Computed values

Heusler TiRu2Al [Fm-3m] was studied in DFT-LDA, where its E_form equals -0.7 eV atom⁻¹.
Within DFT-LDA, LiLuRuH6 [F-43m] is found to have a calculated minimum direct energy gap of 2.616 eV.
Sc4SiSe3 [I4/mmm] (+2% uniaxial strain along [100]) was studied in HSE, where its calculated E_gap equals 0.0 eV.
Ga2AlNAs2 [Cm] was studied in MS-PBEl (remark: doubtful: it includes the strain energy of another functional's geometry), where its E_form equals -0.3 eV atom⁻¹.
Al6PAs5 [P-4m2] was studied in GGA-PBEsol, where its elastic stiffness c13 equals 56.26 GPa, its elastic stiffness c33 equals 110.7 GPa, its elastic stiffness c44 equals 52.54 GPa, its VRH Poisson's ratio equals 0.270, its H_V (empirical estimate) equals 6.119 GPa and its polycrystalline P-wave velocity equals 6.060 km/s.
Within HSE, ZrCuNi3Ga [R3m] is found to have an E_form of -0.3 eV atom⁻¹.
Within HSE, Hg2Cu3 [C2/m] is found to have a softest optical mode frequency at q = 0 (negative if unstable) of 54.18 1/cm.
BaSrMgWO6 [F-43m] (at 5 GPa) was studied in MS1, where its mean atomic volume equals 13 Å^3/atom.
NbMoS3Se [P3m1] (-1.5% uniaxial strain along [11-20]) was studied in HSEsol, where its N(E) within ~0.2 eV of E_F equals 0.371 states/eV per atom.
Within GGA-PBEsol, KCaI2Br [P1] (+2% (001) biaxial strain) is found to have a static relative permittivity of 6.
Mg3Hg3Se5Te [P3m1] was studied in GGA-PBEsol, where its softest optical mode frequency at q = 0 (negative if unstable) equals 15.78 1/cm.
Within GGA-PBEsol, Ba2AuCu [R3m] is found to have an elastic stiffness c13 of 8.51 GPa, an elastic stiffness c33 of 21.74 GPa, an elastic stiffness c44 of 4.53 GPa, a VRH Poisson's ratio of 0.314, a polycrystalline P-wave velocity of 2.225 km/s and a transverse sound velocity v_t of the polycrystalline aggregate of 1.158 km/s.